We ran rev-vdW-DF2 on Si-terminated RhSi(011) (MnP type) with subsurface interstitial N (b < a < c setting, least strongly bound N of an adlayer of 10.1 nm⁻² (8/cell), others kept on the surface, lowest-energy site at 2.15 to 4.3 Å depth) (remark: a whole plane shifted sideways, so it may depend on the slab's size; metastable, as a structure with a displaced host atom lies lower) and found that its vertical position of N above the clean surface's outermost atoms is -3.88 Å, its closest nitrogen–silicon contact distance is 1.77 Å, its closest nitrogen–rhodium contact distance is 1.99 Å, its nearest-neighbor N–N distance between this atom and the rest of the layer is 4.47 Å and its q<sub>Bader</sub>(N) is -2.00 e.